{"compound": "β-Ga2O3", "space_group": "C2/m", "system": "Li on Ga's site next to a vacancy of O, on the Ga site with 6 O neighbours at a mean 2.00 Å and the O site with 3 Ga neighbours at a mean 1.87 Å, net spin 1 μB at charge -1 and 0 μB at charge -2, in a metastable form at charge -1", "method": "DD-r2SCAN", "remark": "one charge is never the lowest (negative U); the host also self-traps holes; such values missed their lab check", "vertical emission energy if radiative (hole capture at charge -2) [eV]": 1.99, "vertical photoionization energy (hole release from charge -1) [eV]": 4.91}
{"compound": "monoclinic HfO2", "space_group": "P21/c", "system": "C on O's site next to Sn on Hf's site, on the O site with 3 Hf neighbours at a mean 2.08 Å, net spin 2 μB at charge 0 and 1 μB at charge -1, in a metastable form at charge -1", "method": "DFT (r2SCAN)", "remark": "one charge is never the lowest (negative U); the spin is unsure; the host also self-traps holes; such energies were too low in their lab check", "vertical emission energy if radiative (hole capture at charge -1) [eV]": 1.43, "vertical photoionization energy (hole release from charge 0) [eV]": 3.40}
{"compound": "gallium monophosphide", "system": "Os_Ga defect, overall spin moment 0 μB when the defect charge is +1, 1 μB when it is 0", "method": "DFT (r2SCAN)", "remark": "such energies were too low in their lab check", "vertical emission energy if radiative (electron capture at charge +1) [eV]": 0.90, "vertical photoionization energy (electron release from charge 0) [eV]": 1.24, "vertical emission energy if radiative (hole capture at charge 0) [eV]": 0.61, "vertical photoionization energy (hole release from charge +1) [eV]": 0.95}
{"compound": "HfZrO4", "space_group": "Pc", "system": "C on O's site next to interstitial H, on the O site with 2 Hf + 2 Zr neighbours at a mean 2.19 Å, net spin 1 μB at charge -2 and 0 μB at charge -3, in a metastable form at charge -2", "method": "DD-r2SCAN", "remark": "one charge is never the lowest (negative U); the host also self-traps holes; such values missed their lab check", "vertical emission energy if radiative (hole capture at charge -3) [eV]": 2.42, "vertical photoionization energy (hole release from charge -2) [eV]": 4.41}
{"compound": "gallium mononitride", "system": "nearest-neighbor Li_Ga–Sc_Ga pair, overall spin moment 3 μB when the defect charge is +1, 2 μB when it is 0", "method": "hybrid DFT (HSE06)", "remark": "the same atoms are lower as another defect; the spin is unsure; such energies were too low in their lab check", "vertical emission energy if radiative (electron capture at charge +1) [eV]": 2.55, "vertical photoionization energy (hole release from charge +1) [eV]": 0.66}
{"compound": "quartz (silicon(IV) oxide)", "space_group": "P3221", "system": "nearest-neighbor C_Si–Ge_Si pair, overall spin moment 1 μB when the defect charge is +1, 0 μB when it is 0", "method": "DD-r2SCAN", "remark": "such values missed their lab check", "vertical emission energy if radiative (electron capture at charge +1) [eV]": 4.84, "vertical photoionization energy (electron release from charge 0) [eV]": 10.41, "vertical emission energy if radiative (hole capture at charge 0) [eV]": 0.17, "vertical photoionization energy (hole release from charge +1) [eV]": 5.74}
{"compound": "θ-aluminum(III) oxide", "space_group": "C2/m", "system": "v_O defect, 3-fold Al-coordinated O site, mean distance 1.79 Å, total magnetic moment 1 μB for q = +1 and 0 μB for q = 0, metastable configuration for q = +1", "method": "DFT (r2SCAN)", "remark": "one charge is never the lowest (negative U); such energies were too low in their lab check", "vertical emission energy if radiative (electron capture at charge +1) [eV]": 2.09, "vertical photoionization energy (electron release from charge 0) [eV]": 5.09, "vertical emission energy if radiative (hole capture at charge 0) [eV]": 0.48, "vertical photoionization energy (hole release from charge +1) [eV]": 3.48}
{"compound": "4H-carborundum", "space_group": "P63mc", "system": "substitutional Sc impurity at the Si site neighboring a substitutional vanadium impurity at the Si site, both on k sites of Si, spin moment 0 μB in charge state 0 and 1 μB in charge state -1, metastable in charge state 0", "method": "DD-r2SCAN", "remark": "such values missed their lab check", "vertical emission energy if radiative (electron capture at charge 0) [eV]": 1.43, "vertical photoionization energy (electron release from charge -1) [eV]": 2.15, "vertical emission energy if radiative (hole capture at charge -1) [eV]": 1.35, "vertical photoionization energy (hole release from charge 0) [eV]": 2.07}